Simulation summary

According to GGA-PBEsol, cubic ZnSr2SeO6 in Fm-3m, cubic has a bulk modulus of 144 GPa.
According to rigid-ion Morse (force field), LiZn2AlO4 in I-42m has a bulk modulus of 141 GPa.
According to HSE06 hybrid DFT, cubic RuMnNb2 in Fm-3m, cubic has a bulk modulus of 248 GPa.
At the PET-OMAD-S (machine-learned potential) level, tetragonal TiScP2 in I41/amd, tetragonal shows a bulk modulus of 116 GPa.